With r²SCAN, we obtain for the (111) surface of Ag (elemental silver) (Fm-3m, no. 225) (7.2 Å thick layer) (remark: doubtful) a density of states within about 0.2 eV of the Fermi energy of 0.292 states/eV per atom. With PBEsol, we obtain for C38-type manganese aluminum germanide (100) (9.6 Å thick layer) a density of states within about 0.2 eV of the Fermi energy of 0.558 states/eV per atom, a spin polarization P close to the Fermi level of -13.31 % and a largest atomic spin magnetic moment of 2.522 μ_B. With PBEsol, we obtain for Sn2CGe (P6_3mc, no. 186) a density of states within about 0.2 eV of the Fermi energy of 0.223 states/eV per atom, an isotropic shear modulus μ (Hill approximation) of 31.65 GPa, a Young's modulus (Voigt–Reuss–Hill average) of 82.83 GPa, an elastic tensor component C11 of 105.5 GPa, an elastic tensor component C12 of 51.21 GPa and an elastic tensor component C13 of 46.71 GPa. With PBE+D3(BJ), we obtain for zinc-blende gallium bismuthide a density of states within about 0.2 eV of the Fermi energy of 0.102 states/eV per atom. With PBE+D3(BJ), we obtain for a two-dimensional structure of BiTaS2Se2 (Cm, no. 8) (2 ML) (remark: doubtful) a density of states within about 0.2 eV of the Fermi energy of 0.261 states/eV per atom. Calculations on NaLaGa8 (C2/m, no. 12) with PBE yield a density of states within about 0.2 eV of the Fermi energy of 0.234 states/eV per atom. With r²SCAN, we obtain for Cs2NF (100) (Imm2, no. 44) (5.6 Å thick layer) a density of states within about 0.2 eV of the Fermi energy of 1.166 states/eV per atom. Calculations on TiCoSi (10-10) (P-62m, no. 189) (5.2 Å thick layer) with PBEsol yield a density of states within about 0.2 eV of the Fermi energy of 1.228 states/eV per atom. Calculations on CoPtGeSi (P21) with PBE yield a density of states within about 0.2 eV of the Fermi energy of 0.395 states/eV per atom. With AM05, we obtain for tetragonal tungsten disilicide (I4/mmm, no. 139) a density of states within about 0.2 eV of the Fermi energy of 0.087 states/eV per atom. With r²SCAN, we obtain for Cr2In (I4/mmm, no. 139) a density of states within about 0.2 eV of the Fermi energy of 0.776 states/eV per atom and a Fermi-surface average of v_F of 3.426 10⁵ m/s. Calculations on the (010) surface of TiNbSi2 (Immm) (6.7 Å film) with rev-vdW-DF2 yield a density of states within about 0.2 eV of the Fermi energy of 0.768 states/eV per atom. With r²SCAN, we obtain for InPb4Te5 (I4/mmm, no. 139) a density of states within about 0.2 eV of the Fermi energy of 0.143 states/eV per atom. Calculations on hcp rhenium (11-20) (P6_3/mmc, no. 194) (4.1 Å thick layer) with PBE yield a density of states within about 0.2 eV of the Fermi energy of 1.177 states/eV per atom. Calculations on a (110) slab of NiAl (nickel monoaluminide) (thickness ≈ 8 Å, Mn substituted for the outermost Al) with PBE yield a density of states within about 0.2 eV of the Fermi energy of 0.624 states/eV per atom, a spin polarization P close to the Fermi level of -18.87 % and a largest atomic spin magnetic moment of 3.744 μ_B. With optB88-vdW, we obtain for CoPd (100) (Pmmn, no. 59) (4.0 Å thick layer) a density of states within about 0.2 eV of the Fermi energy of 1.313 states/eV per atom, a spin polarization P close to the Fermi level of -75.31 % and a largest atomic spin magnetic moment of 2.052 μ_B. Calculations on the (001) surface of TiGeSi (C2/c) (10.8 Å film) with PBEsol yield a density of states within about 0.2 eV of the Fermi energy of 0.657 states/eV per atom. Calculations on orthorhombic platinum silicide with PBE yield a density of states within about 0.2 eV of the Fermi energy of 0.247 states/eV per atom. With PBE, we obtain for the (0001) surface of gray antimony (Sb) (18.4 Å thick layer) a density of states within about 0.2 eV of the Fermi energy of 0.106 states/eV per atom. With BLYP, we obtain for LuAl3 (P6_3/mmc, no. 194) a density of states within about 0.2 eV of the Fermi energy of 0.363 states/eV per atom. Calculations on PdAuIn4Sb4 (C222, no. 21) with PBEsol (remark: doubtful) yield a density of states within about 0.2 eV of the Fermi energy of 0.455 states/eV per atom. Calculations on a sheet of NbWS4 (Cm) (2 layers) with rev-vdW-DF2 yield a density of states within about 0.2 eV of the Fermi energy of 0.464 states/eV per atom. Calculations on Mg2AgZn (Fm-3m, no. 225) with r²SCAN yield a density of states within about 0.2 eV of the Fermi energy of 0.257 states/eV per atom and a Fermi-surface average of v_F of 13.27 10⁵ m/s. Calculations on a (100) slab of SnP (tin monophosphide) (~12 Å thick) with PBEsol yield a density of states within about 0.2 eV of the Fermi energy of 0.325 states/eV per atom.